DFT results

BaSrCdHg3 (space group R3m) / AM05 (remark: doubtful: it includes the strain energy of another functional's geometry) / mixing enthalpy with respect to F-43m BaSrHg4 and F-43m BaSrCd4 -12.15 meV per atom
ordered Ba0.5Sr0.5CdHg (space group No. 44) / r2SCAN+rVV10 (remark: doubtful: it includes the strain energy of another functional's geometry) / mixing enthalpy with respect to F-43m BaSrHg4 and F-43m BaSrCd4 -16.44 meV per atom